Simulation summary

PbTi2SnO6 (Amm2), +2.4% biaxial strain in the (001) plane | GGA-PBEsol (remark: without LO-TO splitting) | highest-frequency Γ mode without LO–TO splitting: 813 cm-1
trigonal Nb2W3Mo4 (#164) | GGA-PBEsol | near-Fermi-level density of states (DOS, window half-width ≈ 0.2 eV): 0.496 states/eV per atom